{"formula": "nickel monoaluminide", "sg": "Pm3̄m", "case": "in shear on (110) along [1-10], other stresses relaxed", "xc": "r2SCAN meta-GGA", "effective elastic constant of the slowest sound wave at shear strain γ = 35% [GPa]": 33.8, "effective elastic constant of the slowest sound wave at shear strain γ = 45.5% [GPa]": 0.2}
{"formula": "boron arsenide", "sg": "F4̄3m", "case": "in shear on (001) along [110], other stresses relaxed", "xc": "r2SCAN meta-GGA", "effective elastic constant of the slowest sound wave at shear strain γ = 24.5% [GPa]": 20.9}